First-principles data

formula; symmetry; theory; result
monoclinic NiCrY₂Si₂C; Cm, #8; r2SCAN meta-GGA; mean spins with what they induce (Cr) 1.46 μB
tetragonal NiMg₁₄CaO₁₆; P4/mmm, #123; r2SCAN meta-GGA; mean spins with what they induce (Ni) 1.93 μB